WMo in Cmmm, +1% biaxial strain in the (100) plane; PET-OMat-S (machine-learned potential); elastic strain energy 5.031 meV/atom; average in-plane stress (tensile positive) 4.980 GPa
trigonal TiCdNSb in P3m1; HSEsol; calculated minimum direct band gap 1.379 eV
wurtzite gallium antimonide; DFT (PBEsol); G_VRH 30.41 GPa; Young's modulus E in the Hill approximation 76.05 GPa; elastic tensor component C11 96.56 GPa; elastic tensor component C12 33.57 GPa; elastic tensor component C13 21.83 GPa; elastic tensor component C33 109.6 GPa; vs measured: GaSb (phase not stated): shear modulus = 34.2 GPa (isotropic average); GaSb (zincblende, F-43m): Young's modulus = 88 GPa (isotropic polycrystal average)
monoclinic V₂Li₃SbO₆ in C2/m; DFT (PBE); a-axis length 5.359 Å; lattice parameter b 9.495 Å; c-axis length 5.175 Å; density ρ 4.497 g/cm3; average distance from each atom to its closest neighbor 2.053 Å; angle β between the conventional lattice vectors a and c 107.3 °
hexagonal SnTaC₂ in P6₃mc, pressure: 5 GPa; DFT (PBE); electronic DOS in a window of about ±0.2 eV centered on the Fermi energy 0.279 states/eV per atom
VS2, sheet; r2SCAN meta-GGA; DOS spin polarization near E_F -11.21 %
rhombohedral C₂Si₃ in R3m; DFT (PBE); atomic volume 12 Å^3/atom
monoclinic ordered Mg₀.₁₂₅Zn₀.₈₇₅O in Pm, biaxially strained by +0.8% in the (010) plane; DFT (PBE); CBM effective mass 0.17 m_e
orthorhombic vanadium monoselenide in Cmcm; DFT-LDA; net magnetic moment μ 0.0 μB/atom
orthorhombic AlCoRhTi in Pmmm; DFT-LDA; net magnetic moment μ 0.0 μB/atom
orthorhombic Sc₂TiMg in Pmm2, pressure: 8 GPa; DFT (PBEsol); atomic volume 19 Å^3/atom
trigonal TiSiC₂ in P3m1; PET-OMat-S (machine-learned potential) (remark: without LO-TO splitting); top zone-centre optical mode 808 cm⁻¹
trigonal AgCo₂Rh in P3m1; DFT (PBE); a-axis length 2.683 Å; c-axis length 8.694 Å; density ρ 10.07 g/cm3; average distance from each atom to its closest neighbor 2.524 Å
tetragonal ordered Hg₀.₂₅Zn₀.₇₅S in P-4m2, biaxially strained by +1.2% in the (001) plane; CHGNet 0.3.0 (machine-learned potential); atomic volume 22 Å^3/atom
tetragonal Ga₂AlAs₃ in I-4m2; HSE06@PBE; calculated minimum direct band gap 1.630 eV
monoclinic Na₄SiCO₆ in C2; MACE-MPA-0 (machine-learned potential) (remark: without LO-TO splitting); top zone-centre optical mode 1353 cm⁻¹
tetragonal ordered AlP₀.₈As₀.₂ in I-4; DFT (PBE); directionally averaged hole effective mass (harmonic mean) 0.331 m_e
HfSi3C4 in P-4m2; MS2; CBM effective mass 0.39 m_e
Ag2Cu3AuSn2 in Pm; DFT-LDA; density ρ 11.23 g/cm3; average distance from each atom to its closest neighbor 2.713 Å; a-axis length 4.942 Å; lattice parameter b 4.447 Å; c-axis length 5.657 Å; angle β between the conventional lattice vectors a and c 90.56 °
monoclinic gallium sesquisulfide; r2SCAN+rVV10; directionally averaged hole effective mass (harmonic mean) 0.775 m_e
trigonal ordered Ge₀.₂₅Si₀.₇₅C in P3m1; PET-OMAD-S (machine-learned potential); atomic volume 11 Å^3/atom
tetragonal ZnPd₂Ni in P4/mmm, lattice fixed to that of NiCu₂Zn; DFT (PBEsol); net magnetic moment μ 0.2 μB/atom
ZnSc2SiO6 in I4/m, at 2 GPa; rigid-ion Morse (force field); atomic volume 10 Å^3/atom
Hf2TiSe4Te2 in P3m1, +0.8% biaxial strain in the (0001) plane; r2SCAN+D3(BJ); a-axis length 3.782 Å; c-axis length 19.04 Å; density ρ 6.874 g/cm3; average distance from each atom to its closest neighbor 2.677 Å; min. Ti–1NN distance 2.558 Å; largest Ti–ligand distance in the first coordination shell 2.811 Å